Calculated properties

[r2SCAN+rVV10] dried amorphous SiO₂ surface exposing strained Si sites (free OH density 1.4 nm⁻²), reaction O-H* + Ru(tmm)(CO)3 → O-Ru(CO)3(tmm·H)* (Ru(tmm)(CO)3 = tricarbonyl(trimethylenemethane)ruthenium) at a full inhibitor layer of aniline (bound by aniline → C6H6N* + H*; 1.4 per nm²), 1.45 nm² periodic slab model (remark: an unconfirmed saddle; one patch of a glass that a learned potential made; the slab has a lower form): reacting H-C distance at the transition state = 1.86 Å, reacting Ru-O distance at the transition state = 2.73 Å, reacting O-H distance at the transition state = 0.99 Å, reacting Ru-C distance at the transition state = 3.17 Å